CH3NH adsorbed on Si-terminated MnP-type RhSi(011) (axes b < a < c)
functional: optB88-vdW//rev-vdW-DF2
remark: the same calculation in rev-vdW-DF2 missed its lab check
formation energy referenced to gas-phase CH4, NH3 and H2: -0.12 eV

AlH3I on Al-terminated Al3Ti(110)
functional: r²SCAN+rVV10//rev-vdW-DF2
remark: the same calculation in rev-vdW-DF2 missed its lab check; some starts fell apart, so it may be short-lived
energy of formation from Al(s), HI(g) and H2(g): -2.34 eV

Al(N(CH3)2) adsorbed on Mo(110)
functional: rev-vdW-DF2
remark: this method missed its lab check
E_f (vs. Al(s), CH4(g), NH3(g), H2(g)): 0.15 eV

Rh(C2H4)Cp adsorbed on Rh(211)
functional: RPBE//rev-vdW-DF2
remark: the same calculation in rev-vdW-DF2 missed its lab check
energy of formation from Rh(s), CH4(g) and H2(g): 7.87 eV

amorphous In-Ga-O (In:Ga = 3:1) containing one interstitial O2 molecule, void-adjacent site where it sits as triplet O2 in charge state 0, neither O bonded to a metal, EF at the CBM, relative to O2 gas
functional: HISS
remark: a learned potential made the glass; not checked against measurements, and a related check on crystals missed; without dispersion; one site in one model
charged-state formation energy (q = 0): 1.22 eV
charged-state formation energy (q = -1): -0.02 eV
charged-state formation energy (q = -2): -0.64 eV

N on O's site in amorphous In-Ga-Zn oxide (In:Ga:Zn = 2:1:2), at an O site originally bonded to Zn at 2.03 Å, Zn at 2.08 Å, In at 2.11 Å, In at 2.25 Å, Fermi level at the conduction band minimum, against ½N2 and ½O2
functional: HSE06
remark: a learned potential made the glass; not checked against measurements, and a related check on crystals missed; one site in one model
charged-state formation energy (q = +1): 5.29 eV
charged-state formation energy (q = -1): 3.91 eV

CH2C adsorbed on W(110)
functional: r²SCAN+rVV10//rev-vdW-DF2
remark: the same calculation in rev-vdW-DF2 missed its lab check
ΔE_form (ref. CH4(g) and H2(g)): 1.11 eV

CNH adsorbed on Ni/Si-terminated NiSi(111)
functional: optB88-vdW//rev-vdW-DF2
remark: the same calculation in rev-vdW-DF2 missed its lab check
formation energy referenced to gas-phase CH4, NH3 and H2: 1.69 eV

oxygen interstitial (O_i) in a-InGaZnO4 quenched at a rate of 3 K/ps, mean over sites, EF = Ec, versus ½O2
functional: r2SCAN
remark: a learned potential made the glass; not checked against measurements, and a related check on crystals missed
charged-state formation energy (q = 0): 0.81 eV
charged-state formation energy (q = -2): -0.74 eV

Al-terminated Al3Ta(110) slab with adsorbed cyclo[CH2CH2CHCHCH]
functional: RPBE//rev-vdW-DF2
remark: the same calculation in rev-vdW-DF2 missed its lab check
ΔE_form (ref. CH4(g) and H2(g)): 5.72 eV

adsorbed oxygen atom on an iridium (111) surface already bearing 1.9 acetylacetonate groups per square nanometer, 1.61 nm² cell, acac: acetylacetonate
functional: optB88-vdW//rev-vdW-DF2
remark: the same calculation in rev-vdW-DF2 missed its lab check on clean surfaces
ΔE_form (ref. H2O(g) and H2(g)): 0.38 eV

TiBr2 adsorbed on Si-terminated C54-TiSi2(111)
functional: RPBE//rev-vdW-DF2
remark: the same calculation in rev-vdW-DF2 missed its lab check
energy of formation from Ti(s), HBr(g) and H2(g): -3.08 eV

Mo(cyclo[CCHCHCHCH]) adsorbed on Si-terminated hexagonal MoSi2(10-11)
functional: rev-vdW-DF2
remark: this method missed its lab check
energy of formation from Mo(s), CH4(g) and H2(g): 4.71 eV

CH3N(C)CH2CH2N(CH2)CH3 on Al/Ni-terminated NiAl(110)
functional: RPBE//rev-vdW-DF2
remark: the same calculation in rev-vdW-DF2 missed its lab check
formation energy referenced to gas-phase CH4, NH3 and H2: 9.51 eV

amorphous In-Zn-O (In:Zn = 1:3) containing one interstitial N2 molecule, at the edge of a void, where it stays intact as N2 at net charge 0, one N attached to Zn at 2.27 Å and the other with no metal neighbor, electron chemical potential at the CBM, N2 gas reservoir
functional: HSE06
remark: a learned potential made the glass; not checked against measurements; without dispersion; one site in one model
charged-state formation energy (q = 0): 1.67 eV

Ir(Me-amd) adsorbed on Al/Ir-terminated IrAl(110), Me-amd: N,N'-dimethylacetamidinate
functional: rev-vdW-DF2
remark: this method missed its lab check
E_f (vs. Ir(s), CH4(g), NH3(g), H2(g)): 4.61 eV

Al(CH3CH(CH2)CH3)Br adsorbed on Al-terminated γ-TiAl(110)
functional: rev-vdW-DF2
remark: this method missed its lab check
E_f (vs. Al(s), HBr(g), CH4(g), H2(g)): -0.01 eV

NH* on Si-terminated CoSi2(111) precovered with 16.1 Si*/nm², slab cell with a surface area of 1.12 nm²
functional: r²SCAN+rVV10//rev-vdW-DF2
remark: the same calculation in rev-vdW-DF2 missed its lab check on clean surfaces
ΔE_form (ref. NH3(g) and H2(g)): 0.54 eV
ΔΔE_ads vs. clean surface (positive = weaker binding): 0.12 eV

CH3CCHCCH3 adsorbed on Al/Rh-terminated RhAl(110)
functional: rev-vdW-DF2
remark: this method missed its lab check
ΔE_form (ref. CH4(g) and H2(g)): 4.71 eV

CHCHCHCHCH on Si-terminated NiSi2(111)
functional: rev-vdW-DF2
remark: this method missed its lab check
ΔE_form (ref. CH4(g) and H2(g)): 5.63 eV

ditantalum nitride (Ta2N) [P-31m], neutral Ta vacancy (VTa)
functional: optB86b-vdW on r²SCAN geometries
remark: not checked against measurements
formation energy referenced to bulk Ta: 2.67 eV

oxygen interstitial defect in amorphous In-Ga-Zn oxide of metal composition In:Ga:Zn = 2:1:3, at a site where it rests at charge 0 as a peroxide ion, with O bonded to Ga at 1.91 Å, In at 2.38 Å, and O bonded to Zn at 2.01 Å, Zn at 2.02 Å, Zn at 2.15 Å, Fermi level at the conduction band minimum, against ½O2
functional: HSE06 (relaxed in HSE06)
remark: a learned potential made the glass; not checked against measurements, and a related check on crystals missed; one site in one model; includes a lasting rearrangement of the glass
charged-state formation energy (q = -1): 0.68 eV
charged-state formation energy (q = -2): -0.64 eV

fluorine substituting for oxygen in amorphous indium gallium zinc oxide (In:Ga:Zn = 1:3:6), site: O, original bonds: Zn 1.93/1.98/2.00/2.11 Å, Fermi level: CBM, reference states: ½F2 and ½O2
functional: DD-PBE0
remark: a learned potential made the glass; not checked against measurements; one site in one model
charged-state formation energy (q = +1): -0.18 eV
charged-state formation energy (q = -1): 0.11 eV

interstitial O in amorphous In-Ga-O with an In/Ga atomic ratio of 1/2, peroxide-type site, coordination in charge state 0: O_a (Ga 1.95 Å, In 2.25 Å), O_b (Ga 1.97 Å, In 2.30 Å), Fermi level: CBM, reference: ½O2
functional: HSE06
remark: a learned potential made the glass; not checked against measurements, and a related check on crystals missed; one site in one model; includes a lasting rearrangement of the glass
charged-state formation energy (q = -2): -1.44 eV